Within HSE06, a vanadium atom occupying a Ti lattice site in tetragonal STO (charge -1, spin 1, about C1 symmetry, nucleus: V with 6 O at 1.96 to 2.03 Å, part of the defect and with the most spin) (remark: transition-metal guests' couplings missed their lab check; some of the distortion may be the host's own; the orbital term is left out, and may be large) is found to have a smallest-magnitude principal value of the ⁵¹V hyperfine tensor of -25.9 MHz, an A(⁵¹V) principal value (second largest in magnitude) of -172 MHz, a strongest principal component of the vanadium-51 hyperfine coupling of -177 MHz and an isotropic hyperfine coupling of vanadium-51 due to core polarisation of -225 MHz.